formula	symmetry	case	functional	remark	result
scandium tantalum carbide ScTaC2	R-3m	Nb atom occupying a Ta lattice site (Nb_{Ta}), 1 out of 7	DFT-PBE	-	density of states within about 0.4 eV of the Fermi level 0.160 states/eV per atom
iron arsenide Fe2As	P4/nmm	Cu atom occupying a Fe lattice site (Cu_{Fe}) (12-fold site), 1 out of 16	DFT-PBEsol	-	density of states within about 0.4 eV of the Fermi level 0.990 states/eV per atom; spin polarisation near the Fermi level -48.97 %; net spin moment of the cell 22.19 μB; largest spin moment on one atom 2.076 μB
TiVSiGe	Pmm2	-	DFT-r2SCAN	-	density of states within about 0.4 eV of the Fermi level 0.601 states/eV per atom
iron cobalt oxide FeCo2O4	Imma	Mn atom occupying a Co lattice site (Mn_{Co}) (4-fold site), Mn doping level: 25%	DFT-r2SCAN	-	density of states within about 0.4 eV of the Fermi level 0.242 states/eV per atom; spin polarisation near the Fermi level -4.76 %; net spin moment of the cell 18 μB; largest spin moment on one atom 4.377 μB
Ti5AlSiC3	R3m	neutral Al-on-Si antisite (Al_{Si}), calculated in a cell of 40 atoms	DFT (LDA)	-	density of states within about 0.4 eV of the Fermi level 0.327 states/eV per atom
pyrite-type AuSb2	-	-	DFT-r2SCAN	-	density of states within about 0.4 eV of the Fermi level 0.403 states/eV per atom
Au-Cu compound Au2Cu	P-3m1	neutral Au vacancy defect (Vac_{Au}), calculated in a cell of 27 atoms	DFT-PBEsol	doubtful	density of states within about 0.4 eV of the Fermi level 0.324 states/eV per atom
Ti-Nb-Al compound TiNbAl6	C2/m	In atom occupying an Al lattice site (In_{Al}) (next to 8 Al, 1 Nb and 3 Ti), 1 out of 18	DFT-PBEsol	-	density of states within about 0.4 eV of the Fermi level 0.323 states/eV per atom
tantalum tin selenide TaSnSe4	P-3m1	neutral Se vacancy defect (Vac_{Se}) (next to 3 Ta), calculated in a cell of 24 atoms	optB88-vdW	-	density of states within about 0.4 eV of the Fermi level 0.277 states/eV per atom
titanium carbide Ti2C	Fd-3m	neutral C vacancy defect (Vac_{C}), calculated in a cell of 24 atoms	PW91	-	density of states within about 0.4 eV of the Fermi level 0.744 states/eV per atom
Zr-Ni-Zn compound ZrNi4Zn	F-43m	neutral Zr vacancy defect (Vac_{Zr}), calculated in a cell of 24 atoms	DFT (LDA)	-	density of states within about 0.4 eV of the Fermi level 0.748 states/eV per atom
strontium copper arsenide SrCu2As2	I4/mmm	-	DFT (LDA)	-	density of states within about 0.4 eV of the Fermi level 0.357 states/eV per atom
PdPtSTe	Pmm2	Sb atom occupying a Te lattice site (Sb_{Te}), Sb doping level: 12.5%	DFT-PBEsol	-	density of states within about 0.4 eV of the Fermi level 0.250 states/eV per atom
D022 NbAl3	-	-	rev-vdW-DF2	-	density of states within about 0.4 eV of the Fermi level 0.152 states/eV per atom
calcium copper phosphide CaCuP	P63/mmc	neutral Cu-on-P antisite (Cu_{P}), calculated in a cell of 24 atoms	r2SCAN+D3(BJ)	-	density of states within about 0.4 eV of the Fermi level 0.216 states/eV per atom
Ta-Nb-Mo-Co compound TaNbMo2Co8	P3m1	Cr atom occupying a Mo lattice site (Cr_{Mo}) (next to 12 Co, 3 Mo and 1 Ta), 1 out of 6	DFT-PBEsol	-	density of states within about 0.4 eV of the Fermi level 1.469 states/eV per atom; spin polarisation near the Fermi level -4.99 %; net spin moment of the cell 7.171 μB; largest spin moment on one atom 1.827 μB